PBEsol predicts that Cu3 Ni1 (No. 123) has an electrical resistivity at 300 K of 3.0 μΩ·cm. In experiments on Cu0.75Ni0.25 (alloy, Fm-3m), the resistivity is 30.6 μΩ cm (polycrystal, 293 K, annealed, nominal composition). r2SCAN gives Ir1 Mo1 Nb1 Ru1 (No. 47) (constrained to the NbRuIrCo lattice) an electrical resistivity at 300 K of 11.3 μΩ·cm.